Calculated properties

Task: estimate the r²SCAN+rVV10 result for adsorbed HCOOH on amorphous SiO₂ at an OH coverage of 4.1 groups per nm² (intact molecule, surface coverage 0.69 nm^-2) (remark: one small patch, and a learned potential made the glass; the surface is metastable, as it has a lower form).
Answer: d_min(H···O) for O-H···O hydrogen bonds donated by the surface 1.72 Å, largest change in d(C–O) from the free to the adsorbed molecule -0.031 Å, largest change in d(O–H) from the free to the adsorbed molecule 0.022 Å and largest change in d(C–H) from the free to the adsorbed molecule -0.003 Å